Computed values

rhombohedral AcAl3B4O12 [R32]
functional: DFT (r2SCAN)
average net Bader charge per Al atom: 2.61 e
average net Bader charge per Ac atom: 2.34 e
average net Bader charge per B atom: 2.42 e
average net Bader charge per O atom: -1.66 e

cubic HoPtSb [F-43m]
functional: DFT (r2SCAN)
bulk modulus divided by modulus of rigidity: 2.03
v_l: 4.03 km/s
shear wave velocity: 2.20 km/s
Debye-averaged speed of sound: 2.45 km/s
characteristic Debye temperature Θ: 255 K
minimum lattice thermal conductivity κ_min: 0.57 W/(m K)